Compound & Space group & Theory & Result & experiment \\
\hline
BaAg$_2$Zn$_3$ & C2/m & r2SCAN & NN Zn–Zn separation 2.49 angstrom; NN Ag–Zn separation 2.62 angstrom; NN Ba–Zn separation 3.30 angstrom & - \\
ScHf$_3$Al$_8$ & R3m & r2SCAN & elastic tensor component C$_{11}$ 252 GPa; elastic tensor component C$_{12}$ 50.9 GPa; elastic tensor component C$_{13}$ 56.6 GPa; elastic tensor component C$_{33}$ 245 GPa; elastic tensor component C$_{44}$ 106 GPa; elastic tensor component C$_{14}$ 7.8 GPa & - \\
YMg$_3$Zn$_8$ & R3m & r2SCAN & interband contribution to ε$_2$ at 0.5 eV 140; interband contribution to ε$_2$ at 0.75 eV 103; interband contribution to ε$_2$ at 1 eV 63; interband contribution to ε$_2$ at 1.25 eV 49; interband contribution to ε$_2$ at 1.5 eV 39; interband contribution to ε$_2$ at 2 eV 28 & - \\
molybdic anhydride & Pna2$_1$ & r2SCAN shifted to the HSE06 gap & index of refraction for a-polarized light (589 nm) 2.31; refractive index n along [010] at λ = 589 nm 2.51; n$_c$(589 nm) 2.59 & MoO3 (Pnma): refractive index = 2.3 \\